First-principles data

pristine iridium (111) substrate, C atom (bonded to H, 2 C and Co; one of 5 alike) of intact adsorbed CoCp2, at a coverage of 0.98/nm² | r2SCAN on r2SCAN+rVV10 geometries (remark: partly dissociated, with a bond stretched by over 18%) | ground-state Bader charge of C -0.11 e | q_Bader(C) with the core hole (hole charge included) -1.21 e | Bader electrons gained by the adsorbate upon core-hole creation (overestimates the charge transfer) 0.91 | spread of initial-state C 1s binding-energy shifts over like sites (maximum minus minimum) 0.39 eV
α-quartz SiO2(0001) with a geminal silanol density of 9.7 nm⁻², C atom (in C11H25HfN3; bonded to 3 H and N; 3.5 Å above the adsorbate-free surface's top heavy atom) of reacted HfCp(NMe2)3 (turned into C11H25HfN3 (with H2 from the slab, on O)), at a coverage of 0.70/nm² | r2SCAN on r2SCAN+rVV10 geometries (remark: other products may be lower) | ground-state Bader charge of C 0.29 e | q_Bader(C) with the core hole (hole charge included) -0.78 e | Bader electrons gained by the adsorbate upon core-hole creation (overestimates the charge transfer) 0.09
monoclinic hafnium dioxide in P21/c, F_O-C_O associate, charge -1, on the O site with 4 Hf at 2.14 to 2.25 Å and the O site with 3 Hf at 2.04 to 2.14 Å, atom: C with 4 Hf at 2.11 to 2.14 Å, 1 F at 2.60 Å and 2 O at 2.68 to 2.73 Å, part of the defect | DFT (r2SCAN) | ground-state Bader charge of C -1.84 e
amorphous InGaZnO4 surface with OH at an areal density of 6.9 nm⁻², C atom (bonded to 2 O and C) of intact adsorbed acetic acid, at a coverage of 0.86/nm² | r2SCAN on r2SCAN+rVV10 geometries (remark: one small patch, and a learned potential made the glass; the surface is metastable, as it has a lower form) | ground-state Bader charge of C 1.64 e
Si(100)-(2×1), with one Cl on each dimer atom, C atom (in C11H13Hf; bonded to 3 H and Hf) of reacted HfCp2Me2 (split into C11H13ClHf (with Cl from the slab, with no bond to the surface) and CH3 (on Si)), coverage 0.85 per nm² | r2SCAN on r2SCAN+rVV10 geometries (remark: other products may be lower) | ground-state Bader charge of C -0.38 e | q_Bader(C) with the core hole (hole charge included) -1.21 e | Bader electrons gained by the adsorbate upon core-hole creation (overestimates the charge transfer) 0.12
pristine ruthenium (0001) substrate, C atom (in C8H20N2Si; bonded to 3 H and C; one of 4 alike) of reacted SiH2(NEt2)2 (split into C8H20N2Si (on Ru) and 2 × H (on Ru)), at a coverage of 0.63/nm² | r2SCAN on r2SCAN+rVV10 geometries (remark: other products may be lower) | ground-state Bader charge of C 0.01 e | spread of initial-state C 1s binding-energy shifts over like sites (maximum minus minimum) 0.51 eV
fully oxygen-covered TiN(111), with the O adatoms extending the N sublattice and a third of them carrying H, C atom (in C7H18NSi, which has no bond to the surface; bonded to 2 H, N and C; one of 2 alike) of reacted trimethyl(pyrrolidino)silane (turned into C7H18NSi (with H from the slab, with no bond to the surface)), at a coverage of 1.08/nm² | r2SCAN on r2SCAN+rVV10 geometries (remark: an idealized termination; other products may be lower) | ground-state Bader charge of C 0.26 e
clean (0001)-oriented α-Al2O3 surface, C atom (bonded to 2 H, N and C; one of 4 alike) of intact adsorbed SiH2(NEt2)2, at a coverage of 0.73/nm² | r2SCAN on r2SCAN+rVV10 geometries (remark: partly dissociated, with a bond stretched by over 18%) | ground-state Bader charge of C 0.30 e | q_Bader(C) with the core hole (hole charge included) -0.76 e | Bader electrons gained by the adsorbate upon core-hole creation (overestimates the charge transfer) 0.11
4H-silicon carbide in P63mc, S_C, 4H polytype, charge 0, on the C site with 4 Si at 1.88 to 1.90 Å, atom: C with 4 Si at 1.84 to 1.90 Å, 3.2 Å from the defect | DFT (r2SCAN) | ground-state Bader charge of C -2.73 e | C Bader charge variation ΔQ with respect to the perfect lattice 0.00 e
pristine molybdenum (110) substrate, C atom (bonded to 3 H and C) of intact adsorbed HexSH, at a coverage of 0.89/nm² | r2SCAN on r2SCAN+rVV10 geometries (remark: at best metastable, as a reacted form is lower; the hole is probably overscreened in this small cell) | q_Bader(C) with the core hole (hole charge included) -1.12 e | Bader electrons gained by the adsorbate upon core-hole creation (overestimates the charge transfer) 0.39
pristine tungsten (110) substrate, C atom (in C8H10O2Ru; bonded to 2 H, C and Ru; one of 2 alike) of reacted tricarbonyl(2,3-dimethylbutadiene)ruthenium (split into C8H10O2Ru (on W) and CO (on W)), at a coverage of 0.88/nm² | r2SCAN on r2SCAN+rVV10 geometries (remark: other products may be lower; a charge-transfer final state, so the main line may lie higher) | q_Bader(C) with the core hole (hole charge included) -1.20 e | Bader electrons gained by the adsorbate upon core-hole creation (overestimates the charge transfer) 0.88